formula  space group  system  method  remark  isotropic HFCC of ²⁹Si [MHz]  anisotropic ²⁹Si hyperfine constant b (A∥ = a + 2b) [MHz]
diamond cubic elemental silicon  Fd-3m, cubic  substitutional Pd, charge -1, spin 1/2, about C1 symmetry, nucleus: Si with 4 Si at 2.35 to 2.38 Å, 3.67 Å from the atom with the most spin, mean of 2 alike  PBEsol on HSE06 geometries  not the lowest state that a search found; the ground state is unsure; rough, as it's sensitive to the k-mesh; the isotropic part lacks core polarization  -11.6  -1.74
4H-carborundum  -  N-N pair (N$_\text{i}$–N$_\text{i}$), 4H polytype, charge +1, spin 1/2, about C1 symmetry, nucleus: Si with 4 C at 1.85 to 1.90 Å, 2.78 Å from the atom with the most spin  DD-PBE0 on HSE06 geometries  this charge is never the stable one; the isotropic part lacks core polarization  -106  -14.3
β-trisilicon tetranitride  -  As on the Si site, charge 0, spin 1/2, about Cs symmetry, nucleus: Si with 4 N at 1.72 to 1.74 Å, 5.87 Å from the atom with the most spin, mean of 2 alike  DD-PBE0 on HSE06 geometries  this charge is never the stable one; the isotropic part lacks core polarization  -10.3  -0.65